Computed values

a-Si<sub>3</sub>N<sub>4</sub> with an areal density of 4.3 per nm² for NH<sub>2</sub> and 4.3 per nm² for NH, reaction N-H* + CCTBA → N-Co2(CO)6(C6H10·H)* (with further changes of bonds; CCTBA = dicobalt hexacarbonyl tert-butylacetylene), 1.16 nm² cell / rev-vdW-DF2//r2SCAN+rVV10 (remark: not checked against measurements; its edge-sharing tetrahedra may be unusually reactive; one patch of a glass that a learned potential made; other bonds change too; the slab has a lower form) / energy change of reaction from isolated reactants to adsorbed products: -0.10 eV
bare Cu(111), reaction [C2H3O2]* + HfCp2Me2 → Me* + [C2H3O2]Hf(C5H5)2Me* (HfCp2Me2 = bis(cyclopentadienyl)dimethylhafnium) at a full inhibitor layer of acetic acid (bound by AcOH → C2H3O2* + ½ H2; 6.7 per nm²), 1.48 nm² cell / rev-vdW-DF2//r2SCAN+rVV10 (remark: not checked against measurements; a product has no bond to the surface, and might desorb) / energy change of reaction from isolated reactants to adsorbed products: -0.55 eV
H-passivated Si(110) with a single H bonded to every outermost Si atom, reaction Si-H* + MoOCl4 → Si-MoOCl3* + HCl, 1.25 nm² cell / HSE06-D3(BJ)//r2SCAN+rVV10 (remark: not checked against measurements) / overall energy change of reaction from isolated reactants to isolated products: 0.47 eV / overall reaction energy, separated reactants to separated products (annealed surface): -0.01 eV
(111)-oriented TiN terminated by a full monolayer of fluorine instead of the next plane of nitrogen, reaction F* + MoO2Cl2 → MoO2FCl2* (bound by one of its O in the place of that F), 0.93 nm² cell / rev-vdW-DF2//r2SCAN+rVV10 (remark: not checked against measurements; other bonds change too) / energy change of reaction from isolated reactants to adsorbed products: -0.99 eV
amorphous HfO<sub>2</sub> bearing 6.7 fluorine atoms per square nanometer, reaction Hf(MeCp)2Me(OMe) → Hf(MeCp)2(OMe)* + Me* (Hf(MeCp)2Me(OMe) = methoxo(methyl)bis(methylcyclopentadienyl)hafnium), 1.19 nm² cell / r2SCAN+rVV10 (remark: not checked against measurements; one patch of a glass that a learned potential made; the slab has a lower form) / reaction energy from the separated reactants to the adsorbed products, with the surface annealed: -1.48 eV
clean distorted cubic-phase TaN(100), reaction Hf(NMe2)4 → C8H23HfN4* + H* (by C-H scission, on the surface's metal atoms; Hf(NMe2)4 = tetrakis(dimethylamido)hafnium), 1.54 nm² cell / r2SCAN+rVV10 (remark: not checked against measurements; a structure isn't fully relaxed; the ideal slab's distortion is peculiar to this cell) / reaction energy from the separated reactants to the adsorbed products, with the surface annealed: -4.74 eV
amorphous MoO3 with 4.1 OH per nm² (a model of molybdenum's native oxide), reaction Ru(EtCp)2 → C14H17Ru* + H* (by C-H scission; Ru(EtCp)2 = bis(ethylcyclopentadienyl)ruthenium) at a full inhibitor layer of ethanol (bound by EtOH + OH* → C2H5O* + H2O; 3.4 per nm²), 1.46 nm² cell / rev-vdW-DF2//r2SCAN+rVV10 (remark: not checked against measurements; its electronic state is in doubt; may be too low, as electrons probably enter the slab's coarsely sampled conduction band; one patch of a glass that a learned potential made; the reference layer relaxed to a lower form) / energy change of reaction from isolated reactants to adsorbed products: -0.58 eV
bare ruthenium(0001), reaction Hf(NMe2)4 → C8H23HfN4* + H* (by C-H scission; Hf(NMe2)4 = tetrakis(dimethylamido)hafnium) at a full inhibitor layer of phenol (bound by phenol → C6H5O* + ½ H2; 2.5 per nm²), less one molecule per cell,, 1.57 nm² cell / rev-vdW-DF2//r2SCAN+rVV10 (remark: not checked against measurements) / energy change of reaction from isolated reactants to adsorbed products: -0.96 eV
amorphous SiO2 with 4.1 OH per nm², reaction O-H* + Ru(tmm)(CO)3 → O-Ru(CO)3(tmm·H)* (Ru(tmm)(CO)3 = tricarbonyl(trimethylenemethane)ruthenium) at a full inhibitor layer of (dimethylamino)dimethyl(3,3,3-trifluoropropyl)silane (bound by SiMe2(C2H4CF3)(NMe2) + H* → SiC5H10F3* + C2H7N; 2.1 per nm²), 1.45 nm² cell / HSE06-D3(BJ)//r2SCAN+rVV10 (remark: not checked against measurements; one patch of a glass that a learned potential made; the slab has a lower form) / energy change of reaction from isolated reactants to adsorbed products: 0.22 eV
clean a-Al<sub>2</sub>O<sub>3</sub> surface, reaction Ru(tmm)(CO)3 → RuC7H6O3* (in which its C bonds to the surface's O; Ru(tmm)(CO)3 = tricarbonyl(trimethylenemethane)ruthenium), 1.11 nm² cell / HSE06-D3(BJ)//r2SCAN+rVV10 (remark: not checked against measurements; one patch of a glass that a learned potential made) / energy change of reaction from isolated reactants to adsorbed products: -1.39 eV
bare W(110), reaction SiMe2(tBu)(NMe2) → C8H20NSi* + H* (by C-H scission; SiMe2(tBu)(NMe2) = (tert-butyl)(dimethylamino)dimethylsilane), 1.13 nm² cell / RPBE//r2SCAN+rVV10 (remark: not checked against measurements) / reaction energy from the separated reactants to the adsorbed products, with the surface annealed: 0.05 eV
bare molybdenum(110), reaction C6H13S* → C6H13* + S* at a full inhibitor layer of hexanethiol (bound by HexSH → C6H13S* + ½ H2; 5.9 per nm²), 1.54 nm² cell / RPBE//r2SCAN+rVV10 (remark: r2SCAN+rVV10 missed its lab check on layers' densities and losses; the products may lie far above their lowest places) / ΔE<sub>rxn</sub> (adsorbed products): 0.48 eV